* ZnTe (F-43m), C substituting for Zn, 1 in 16: HSE06 lattice parameter a 6.107 Å, average distance from the dopant site to its 4 nearest neighbors 2.437 Å, change in average atomic volume -1.834 %
* Ta2S3 (#182): TM density of states N(E) averaged over approximately E_F ± 0.4 eV 0.451 states/eV per atom